Computed values

Q: What does r2SCAN+D3(BJ) give for a Nb substitutional on Hf (Nb_Hf) (site 2 of 4) in Hf7C3 [R-3m, #166] (on 1 of 28 sublattice sites)?
A: The DOS near EF (about ±0.4 eV) is 0.524 states/eV per atom.